DFT results

formula  symmetry  functional  sizes of spin moments (with spin-orbit coupling, Fe) [μB]  sizes of spin moments (with spin-orbit coupling, Cr) [μB]  net spin moment (with spin-orbit coupling) [μB per formula unit]
monoclinic FeCr2Te4  C2/m, monoclinic  r2SCAN meta-GGA  3.22  3.29  9.74